compound; symmetry; method; result
Ba5Ru2O9Br2; P63/mmc; r²SCAN+rVV10; atomic volume 21.4 Å^3/atom
Ta5W5Ge2C8; R3m; r2SCAN; net magnetic moment μ 0.00 μB per atom
Eu2AlF7; C2/m; PBE; net magnetic moment μ 1.40 μB per atom
SrCaPb; Pnma; r2SCAN; E_f -0.76 eV per atom